At the HSE06@PBE level, ordered Na2Se0.25S0.75 [Pm-3m, No. 221] shows a calculated electronic band gap of 3.33 eV.
At the r2SCAN+SOC level, TiV5 [P-3m1] shows a calculated electronic band gap of 0.00 eV.
According to PBEsol+D3(BJ), Cu2PSe4 [I-42m, No. 121] has a calculated electronic band gap of 0.00 eV.
At the r2SCAN+rVV10 level, KLu2FeS6 [R-3, No. 148] shows a calculated electronic band gap of 0.00 eV.